Mg_Zr-V_O in monoclinic ZrO2 [P2_1/c] (charge +1, spin 1/2, on the O site with 3 Zr at a mean 2.09 Å, about C1 symmetry, nucleus: O with 3 Zr at 2.05 to 2.20 Å, 2.6 Å from the atom with the most spin) was studied in PBEsol on HSE06 geometries (remark: this charge is never the stable one; the sign means little, as η is near 1), where its quadrupole coupling eQVzz/h of ¹⁷O equals -1.81 MHz.
Within r2SCAN on HSE06 geometries, Cl_O-O_i in alpha-Al2O3 [R-3c] (charge 0, spin 1/2, about C1 symmetry, nucleus: O with 3 Al at 1.84 to 1.95 Å and 1 O at 1.86 Å, part of the defect and with the most spin) (remark: this charge is never the stable one) is found to have a quadrupole coupling eQVzz/h of ¹⁷O of -5.85 MHz and a net spin on the atom (in its Voronoi cell) of 0.473 electrons.
Ba on Hf's site next to W on Hf's site in monoclinic HfO2 [P21/c] (charge +1, spin 1/2, about C1 symmetry, nucleus: O with 3 Hf at 2.05 to 2.12 Å, 2.65 Å from the atom with the most spin) was studied in r2SCAN on HSE06 geometries (remark: a lower, rearranged state exists), where its quadrupole coupling eQVzz/h of ¹⁷O equals -0.55 MHz and its net spin on the atom (in its Voronoi cell) equals 0.029 electrons.